crystal  space group  case  functional  remark  result
β-gallium oxide  -  magnesium–nitrogen defect pair (MgGa–NO), charge 0, on the O site with 3 Ga at 1.84 to 1.94 Å and the Ga site with 6 O at 1.94 to 2.07 Å, atom: Ga with 3 O at 1.84 to 1.88 Å and 1 N at 1.93 Å, 1.9 Å from the defect  r2SCAN  -  net Bader charge on Ga in the ground state 1.83 e; Bader charge difference Δq of Ga (defective minus pristine crystal) -0.08 e
W substituting for Al at the coincidence interface of RuAl(110) with Ti-terminated TiN(111)  -  one solute atom per 1.64 nm², matched at 13:21 surface cells, rotated by 11.3°, TiN strained by 1.7% and -1.2%  PBEsol  the same calculation in r2SCAN missed its lab check; an idealized interface, with no sites tried inside the TiN; the conductor would break within itself first  Rice-Wang change in work of separation per solute atom, solute on the RuAl fracture surface (negative if embrittling) -0.20 eV
CH3COH/Pt(111) adsorption system  -  -  optB88-vdW//rev-vdW-DF2  the same calculation in rev-vdW-DF2 missed its lab check  formation energy E_f with respect to gaseous CH4, H2O and H2 1.19 eV
oxidation of the Ge–Si bond in the SiGe cluster model Ge(SiH3)(OH)2-SiH3 by H2O2 in aqueous solution  -  no further explicit waters, etchant at 1 mol/L, an alternative to the lowest path found, multistep oxidation  ωB97M-V/SMD//B3LYP-D4  this method missed its lab check; ωB97M-V's barriers for Ge and SiGe are far above those from measured etch rates  Gibbs free energy barrier at 25 °C (largest rise from the reactants or any preceding minimum) 118.7 kJ mol⁻¹
gaseous FeI2  -  name: iron diiodide  binary-encounter-Bethe (BEB) theory on G0W0 levels//ωB97X-D3(BJ)  not checked against measurements  electron-impact ionisation rate coefficient for Maxwellian electrons at kT = 2 eV 7.3e-16 m³/s; electron-impact ionisation rate coefficient for Maxwellian electrons at kT = 3 eV 5.3e-15 m³/s; electron-impact ionisation rate coefficient for Maxwellian electrons at kT = 5 eV 3e-14 m³/s; electron-impact ionisation rate coefficient for Maxwellian electrons at kT = 10 eV 1.3e-13 m³/s
adsorbate-free GaAs(110)  -  etch step *GaCl2 + Cl2(g) → *GaCl2-Cl + Cl (on 1 As), where Cl is shared with Ga (Cl2 splitting its Cl-Cl bond; once the site has reacted with 2 Cl2), A_cell = 1.35 nm²  rev-vdW-DF2//r2SCAN+rVV10  not checked against measurements; a barrierless path may exist; a higher saddle may lie on the way; a lower path may exist; the molecule first splits at other atoms; the saddle covers only a later part of the step; the saddle covers only part of the step  E_a (reverse) 0.15 eV
the reaction Hf(MeCp)2(NH)* → Hf(MeCp)2N* + H* on Hf/N-terminated HfN(100)  -  -  harmonic transition-state theory on optB88-vdW//rev-vdW-DF2  the same calculation in rev-vdW-DF2 missed its lab check on barriers; an adsorbate's ring lies on the surface, and has nearly left its metal  log10(k_f/s⁻¹) at 200 °C -4.2; log10(k_f/s⁻¹) at 300 °C -1.2; log10(k_f/s⁻¹) at 400 °C 1.0; log10 of the reverse rate constant in s⁻¹ at 300 °C, per site at unit coverages -1.3
4H-SiC  P63mc  Al on Si's site next to B on Si's site, in its lowest form at each charge  r2SCAN  not checked against measurements  lowest of the three principal elastic dipole components, charge -1, Fermi level pinned to the VBM (positive = lattice dilation) -2.9 eV; median eigenvalue of P_ij for q = -1 and E_F = E_v (positive = lattice expansion) -1.1 eV; largest principal value of the elastic dipole tensor in charge state -1 with the Fermi level at the VBM (positive for lattice expansion) 3.5 eV
PtAl2  Fm-3m  dissolved Ta, rich limits set by the pure elements or spontaneous vacancies, ignoring other compounds  optB86b-vdW on r2SCAN geometries  the same calculation in r2SCAN missed its lab check  Pt-rich equilibrium activation enthalpy of diffusion via V_Al, with its most stable site as the zero of energy 2.22 eV; equilibrium activation energy for diffusion by the Al vacancy mechanism, relative to its most stable site (Al-rich limit) 3.54 eV
Al3Ni2  P-3m1, no. 164  tin diffusion via vacancies, Sn_Ni + V_Ni start, lowest-energy pair with Sn on the Al site, rich limits from the elemental phases or spontaneous vacancy formation, competing phases ignored  PBEsol on r2SCAN geometries  the same calculation in r2SCAN missed its lab check; an upper bound; diffusion in real samples may be far faster  Q with thermal equilibrium vacancies (Ni-rich limit) 3.46 eV; Q with thermal equilibrium vacancies (Al-rich limit) 1.91 eV
clean m-HfO2(001)  -  surface Hf atom (bonded to 5 O, and to Cl of the adsorbate; 0.9 Å below the adsorbate-free surface's top heavy atom; one of 2 alike) beside intact adsorbed AlCl3, θ = 0.95 nm⁻²  HSE06 ΔSCF on r2SCAN+rVV10 geometries  its lab check passed, but had no case like this; the surface is metastable, as it has a lower form; its calibration, in a metal, may not carry over; at best metastable, as a reacted form is lower; less sure for a transition metal in a compound  Hf 4f7/2 binding energy (referenced to the vacuum level of the adsorbate-free surface, calibrated to one measured line) 22.28 eV
W (tungsten)  Im-3m, no. 229  ordered alloy with osmium at a site fraction x = 1/16 on the tungsten sublattice, neutral W15Os supercell, space group Pm-3m, uniaxial tension along [100], transverse stresses relaxed  r2SCAN  not checked against measurements; earlier instabilities weren't tested  ideal strength in tension (first peak of the true stress vs. strain curve) 28.6 GPa; engineering strain corresponding to the ideal tensile strength 12.5 %; relative change in theoretical tensile strength σ_th vs. the pure host -11.6 %